We ran r2SCAN+rVV10 on an isolated slab with 8 metal-atom layers built from bulk ferroelectric Pca21 HfO2 in the (011) orientation (clean slab at +3% equibiaxial strain, polar axis along [001], surfaces named for the initial (as-cut) polarization direction) (remark: not checked against measurements; the film left that phase as it relaxed, and what it became depends on the search) and found that its average Bader charge on the cations of cation plane 1, counting from the surface with positive polarization charge is 2.61 e, its average Bader charge on the cations of cation plane 2, counting from the surface with positive polarization charge is 2.63 e, its average Bader charge on the cations of cation plane 3, counting from the surface with positive polarization charge is 2.64 e, its average Bader charge on the cations of cation plane 4, counting from the surface with positive polarization charge is 2.65 e, its average Bader charge on the cations of cation plane 5, counting from the surface with positive polarization charge is 2.65 e and its average Bader charge on the cations of cation plane 6, counting from the surface with positive polarization charge is 2.64 e. When the gas-phase bond fission of MnF4 yielding MnF3 + F is calculated with B2GP-PLYP-D3(BJ)//ωB97X-D3(BJ) (remark: not checked against measurements), the energy required to break the bond at T = 0 K is 2.29 eV. When the F-loss channel forming PF2⁻ in DEA to gaseous PF3 is calculated with ωB97M-V//ωB97X-D3(BJ) (remark: not checked against measurements), the thermodynamic threshold (T = 0 K) is 4.89 eV. We ran CCSD(T)//PBE0-D3(BJ) on the gas-phase reaction WF3 → WF2 + F (remark: spin-orbit coupling is treated only roughly; a ground state's spin is unsure) and found that its reaction enthalpy Δ_rH at T = 298 K is 519.7 kJ/mol. We ran B2GP-PLYP-D3(BJ)//ωB97X-D3(BJ) on the H-loss channel forming GeH3⁻ in DEA to gaseous GeH4 (remark: not checked against measurements) and found that its thermodynamic threshold (T = 0 K) is 2.00 eV. We ran r2SCAN+rVV10 on a wurtzite-type AlN(0001) capacitor with N-terminated NbN(111) electrodes at zero bias (d = 8 cation planes, B1-phase NbN strained to be commensurate with the film, one domain, abrupt junctions, P pointing toward higher plane numbers) (remark: not checked against measurements; an electrode reconstructed) and found that its out-of-plane polar displacement of cations relative to anions in cation layer 7 is 0.57 Å and its out-of-plane polar displacement of cations relative to anions in cation layer 8 is 0.56 Å. We ran rev-vdW-DF2//r2SCAN+rVV10 on the removal of one surface atom as SCl2(g) on monolayer MoS2 with 2.9 × 10¹⁴ cm⁻² of adsorbed chlorine (1.40 nm² surface cell) (remark: not checked against measurements; a rebuilt layer, which a real surface needn't reach; an upper bound; this coverage is unstable against its neighbours, or a lower structure was missed) and found that its energy of removal at the most favourable site found, using surface ligands where any are needed is 3.27 eV. When the reaction MoO2Cl2 → MoO2Cl* + Cl* on a-MoO3 surface (4.1 OH nm⁻²) representing the native oxide of molybdenum (10 Pa gas pressure, 1.46 nm² cell) is calculated with transition-state theory on rev-vdW-DF2//r2SCAN+rVV10 (remark: this method missed its lab check on sticking probabilities; a lower path may exist; from a constrained structure, not a true saddle; one patch of a glass that a learned potential made; the product can fall back, so it assumes a further step that takes 1 s; the product isn't quite the equation's; with estimated vibrations), the log₁₀ of the net reaction rate per surface site (s⁻¹) at 150 °C, side reactions ignored is -9.1, the log₁₀ of the net reaction rate per surface site (s⁻¹) at 250 °C, side reactions ignored is -10.0, the log₁₀ of the net reaction rate per surface site (s⁻¹) at 350 °C, side reactions ignored is -10.5 and the log₁₀ of the net reaction rate per surface site (s⁻¹) at 450 °C, side reactions ignored is -10.9.